{"formula": "ZrN", "sg": "Fm-3m", "case": "Re on Zr's site, rich limits set by the pure elements or spontaneous vacancies, ignoring other compounds", "xc": "optB86b-vdW on r²SCAN geometries", "remark": "not checked against measurements", "defect formation energy of dissolved Re, Zr-rich chemical potentials, bulk Re reference [eV]": 4.52, "defect formation energy of dissolved Re, N-rich chemical potentials, bulk Re reference [eV]": 1.70}
{"formula": "RuSi", "sg": "Pm3̄m", "case": "Be replacing Si, element-rich limits at μi = μi(pure element) or where a vacancy formation energy reaches zero, other compounds neglected", "xc": "r²SCAN", "remark": "not checked against measurements; may not be converged with the cell's size", "defect formation energy of dissolved Be, Ru-rich chemical potentials, bulk Be reference [eV]": -0.80, "defect formation energy of dissolved Be, Si-rich chemical potentials, bulk Be reference [eV]": -0.53}
{"formula": "MoP", "sg": "P6̄m2", "case": "V_Mo–B complex, B adjacent to 3 P and 3 Mo, including the cost of creating the vacancy, alpha-rhombohedral boron as B source, elemental reservoir for the removed Mo", "xc": "PBEsol on rescaled r²SCAN geometries", "remark": "not checked against measurements", "solution energy E_sol excluding zero-point energy [eV]": 3.96}
{"formula": "ScAl", "sg": "Pm-3m", "case": "Cu on Al's site", "xc": "optB86b-vdW on r²SCAN geometries", "remark": "not checked against measurements", "heat of solution of copper (references: bulk Cu and bulk Al) [eV]": 0.37}
{"formula": "AlCTa₂", "sg": "P6₃/mmc", "case": "In replacing C", "xc": "RPBE on r²SCAN geometries", "remark": "not checked against measurements", "defect formation energy of dissolved In, carbon chemical potential from diamond, In from its bulk [eV]": 9.42}
{"formula": "CNb", "sg": "Fm3̄m", "case": "Sb replacing Nb, element-rich limits at μi = μi(pure element) or where a vacancy formation energy reaches zero, other compounds neglected", "xc": "optB86b-vdW on r²SCAN geometries", "remark": "not checked against measurements", "defect formation energy of dissolved Sb, Nb-rich chemical potentials, bulk Sb reference [eV]": 4.79, "defect formation energy of dissolved Sb, C-rich chemical potentials, bulk Sb reference [eV]": 4.66}
{"formula": "Nb4N3", "sg": "I4/mmm", "case": "interstitial Re", "xc": "PBEsol on r²SCAN geometries", "remark": "not checked against measurements", "dissolution energy of Re, referenced to bulk Re [eV]": 7.26}
{"formula": "Si₂Zr", "sg": "Cmcm", "case": "Ga replacing Zr", "xc": "RPBE on r²SCAN geometries", "remark": "not checked against measurements", "heat of solution of gallium (references: bulk Ga and bulk Zr) [eV]": 4.12}
{"formula": "Ni₃Si", "sg": "Pm3̄m", "case": "Pt replacing Si, element-rich limits at μi = μi(pure element) or where a vacancy formation energy reaches zero, other compounds neglected", "xc": "r²SCAN", "remark": "not checked against measurements", "defect formation energy of dissolved Pt, Ni-rich chemical potentials, bulk Pt reference [eV]": 0.91, "defect formation energy of dissolved Pt, Si-rich chemical potentials, bulk Pt reference [eV]": 2.65}
{"formula": "WN", "sg": "Pm-3m", "case": "Na on W's site, rich limits set by the pure elements or spontaneous vacancies, ignoring other compounds", "xc": "r²SCAN", "remark": "not checked against measurements", "defect formation energy of dissolved Na, W-rich chemical potentials, bulk Na reference [eV]": 3.48, "defect formation energy of dissolved Na, N-rich chemical potentials, bulk Na reference [eV]": 2.52}
{"formula": "NTa", "sg": "P6̄m2", "case": "V_N–Br complex, Br coordination: 6 Ta + 8 N, incl. E_f of the N vacancy, μ_Br from Br₂(g), μ_N from elemental N", "xc": "PBEsol on rescaled r²SCAN geometries", "remark": "not checked against measurements", "solution energy E_sol excluding zero-point energy [eV]": 7.90, "solution energy E_sol with r²SCAN ZPE [eV]": 7.95}
{"formula": "CoSi₂", "sg": "Fm3̄m", "case": "Ca replacing Co, element-rich limits at μi = μi(pure element) or where a vacancy formation energy reaches zero, other compounds neglected", "xc": "optB86b-vdW on r²SCAN geometries", "remark": "not checked against measurements", "defect formation energy of dissolved Ca, Co-rich chemical potentials, bulk Ca reference [eV]": 4.73, "defect formation energy of dissolved Ca, Si-rich chemical potentials, bulk Ca reference [eV]": 3.39}
{"formula": "an extra Mo atom in amorphous TiSi2O6", "case": "charge 0, mean over cells' lowest sites", "xc": "PBEsol on r²SCAN geometries", "remark": "not checked against measurements; a learned potential made the glass; charge or spin leaves the guest in some cells; an electronic state is unsure", "dissolution energy relative to bulk Mo [eV]": 2.92, "insertion energy relative to an isolated Mo atom [eV]": -4.20}
{"formula": "Al₃Ru₂", "sg": "I4/mmm", "case": "Re replacing Ru", "xc": "RPBE on r²SCAN geometries", "remark": "not checked against measurements", "heat of solution of rhenium (references: bulk Re and bulk Ru) [eV]": 1.79}
{"formula": "Si₃Ti₅", "sg": "P6₃/mcm", "case": "interstitial F, lowest-energy site, F coordinated by 6 Ti, relative to gas-phase F₂", "xc": "PBEsol on rescaled r²SCAN geometries", "remark": "not checked against measurements", "solution energy E_sol excluding zero-point energy [eV]": -3.94, "solution energy E_sol with r²SCAN ZPE [eV]": -3.93}
{"formula": "B₂Nb", "sg": "P6/mmm", "case": "Ag replacing Nb", "xc": "PBEsol on r²SCAN geometries", "remark": "not checked against measurements", "heat of solution of silver (references: bulk Ag and bulk Nb) [eV]": 4.45}
{"formula": "AlNTi₂", "sg": "P6₃/mmc", "case": "Pt replacing N", "xc": "r²SCAN", "remark": "not checked against measurements", "dissolution energy of Pt with bulk Pt and N₂ as reference states [eV]": 7.64}
{"formula": "B₂Hf", "sg": "P6/mmm", "case": "Ti replacing Hf", "xc": "PBEsol on r²SCAN geometries", "remark": "not checked against measurements; may not be converged with the cell's size", "heat of solution of titanium (references: bulk Ti and bulk Hf) [eV]": 0.13}
{"formula": "ZrB2", "sg": "P6/mmm", "case": "Cl trapped at a vacancy of B, Cl next to 3 B and 6 Zr, including the vacancy's formation, Cl taken from Cl2 gas, removed B referred to the pure element", "xc": "r²SCAN", "remark": "not checked against measurements", "solution energy E_sol excluding zero-point energy [eV]": 7.86, "dissolution energy including zero-point vibrational energy [eV]": 7.88}
{"formula": "non-crystalline Al₂SiO₅", "case": "one Ne atom, lowest-energy site in one cell, centered 2.62 Å from the nearest atom of the pristine glass, shortest contact Ne–O 2.66 Å", "xc": "r²SCAN on r²SCAN+rVV10 geometries", "remark": "not checked against measurements; a learned potential made the glass", "E_sol (vs. free gas, < 0 if bound) [eV]": 0.01}
{"formula": "IrO₂", "sg": "P4₂/mnm", "case": "Ge replacing Ir, element-rich limits at μi = μi(pure element) or where a vacancy formation energy reaches zero, other compounds neglected", "xc": "RPBE on r²SCAN geometries", "remark": "not checked against measurements", "defect formation energy of dissolved Ge, Ir-rich chemical potentials, bulk Ge reference [eV]": -1.99, "defect formation energy of dissolved Ge, O-rich chemical potentials, bulk Ge reference [eV]": -3.82}
{"formula": "interstitially incorporated Co in amorphous Na₂Si₂O₅", "case": "q = +2 e, Fermi level in mid-gap, arithmetic mean over the global-minimum sites of the cells", "xc": "DD-PBE0 on r²SCAN geometries", "remark": "not checked against measurements; a learned potential made the glass", "insertion energy relative to an isolated Co atom [eV]": -4.18}
{"formula": "RhAl", "sg": "Pm-3m", "case": "Ge on Al's site, rich limits set by the pure elements or spontaneous vacancies, ignoring other compounds", "xc": "PBEsol on r²SCAN geometries", "remark": "not checked against measurements", "defect formation energy of dissolved Ge, Rh-rich chemical potentials, bulk Ge reference [eV]": -0.54, "defect formation energy of dissolved Ge, Al-rich chemical potentials, bulk Ge reference [eV]": 1.39}
{"formula": "AlOs", "sg": "Pm3̄m", "case": "Fe replacing Os, element-rich limits at μi = μi(pure element) or where a vacancy formation energy reaches zero, other compounds neglected", "xc": "PBEsol on r²SCAN geometries", "remark": "not checked against measurements", "defect formation energy of dissolved Fe, Os-rich chemical potentials, bulk Fe reference [eV]": 0.33, "defect formation energy of dissolved Fe, Al-rich chemical potentials, bulk Fe reference [eV]": -0.38}
{"formula": "IrSi", "sg": "Pnma", "case": "Ag replacing Ir", "xc": "r²SCAN", "remark": "not checked against measurements", "heat of solution of silver (references: bulk Ag and bulk Ir) [eV]": 1.55}
{"formula": "C₂SiTi₃", "sg": "P6₃/mmc", "case": "Ir replacing Si", "xc": "r²SCAN", "remark": "not checked against measurements", "heat of solution of iridium (references: bulk Ir and bulk Si) [eV]": 0.16}
{"formula": "NbSi₂", "sg": "P6₂22", "case": "V_Nb–C complex, vacancy creation plus C insertion beside 4 Si, CH₄ dissociating to supply C and give off H₂, removed Nb at the pure element's chemical potential", "xc": "r²SCAN+rVV10 on rescaled r²SCAN geometries", "remark": "not checked against measurements", "solution energy E_sol excluding zero-point energy [eV]": 7.02, "solution energy E_sol with r²SCAN ZPE [eV]": 6.44}
{"formula": "MoSi2", "sg": "I4/mmm", "case": "La on Si's site", "xc": "r²SCAN", "remark": "not checked against measurements; may not be converged with the cell's size", "heat of solution of lanthanum (references: bulk La and bulk Si) [eV]": 4.89}
{"formula": "Ni₂Si", "sg": "Pnma", "case": "W replacing Si, element-rich limits at μi = μi(pure element) or where a vacancy formation energy reaches zero, other compounds neglected", "xc": "optB86b-vdW on r²SCAN geometries", "remark": "not checked against measurements", "defect formation energy of dissolved W, Ni-rich chemical potentials, bulk W reference [eV]": 1.16, "defect formation energy of dissolved W, Si-rich chemical potentials, bulk W reference [eV]": 2.77}